Calculated properties

Formula & Space group & Case & Functional & Remark & Result \\
\hline
Si & Fd-3m & cleavage through a sheet of Ge on Si sites in the (110) plane, 1.19 Ge per nm² or 1 per 4 primitive cells of the plane, neutral cell, cut between atomic planes 1.92 Å apart & PBEsol on rescaled r²SCAN geometries & not checked against measurements & W$_{sep}$(with Ge) − W$_{sep}$(pure) per Ge atom for rigid cleavage -0.20 eV; maximum traction under rigid separation (estimated at the r2SCAN peak-traction opening) 24.3 GPa; relative change in peak traction compared with the pure crystal, estimated at the r2SCAN peak opening -0.7 % \\
Al & Fm-3m & cleavage through a sheet of Ge on Al sites in the (111) plane, 3.63 Ge per nm² or 1 per 4 primitive cells of the plane, neutral cell, cut between atomic planes 2.30 Å apart & RPBE on rescaled r²SCAN geometries & not checked against measurements & W$_{sep}$(with Ge) − W$_{sep}$(pure) per Ge atom for rigid cleavage -0.34 eV; maximum traction under rigid separation (estimated at the r2SCAN peak-traction opening) 9.48 GPa; relative change in peak traction compared with the pure crystal, estimated at the r2SCAN peak opening -12.3 % \\
Rh & Fm-3m & cleavage through a sheet of Ge on Rh sites in the (111) plane, 4.0 Ge per nm² or 1 per 4 primitive cells of the plane, neutral cell, cut between atomic planes 2.19 Å apart & r²SCAN & not checked against measurements & W$_{sep}$(with Ge) − W$_{sep}$(pure) per Ge atom for rigid cleavage -0.79 eV; peak tensile stress in unrelaxed cleavage 31.0 GPa; change in peak cohesive stress (σ$_{max}$ − σ$_{max}$,pure)/σ$_{max}$,pure -10.2 % \\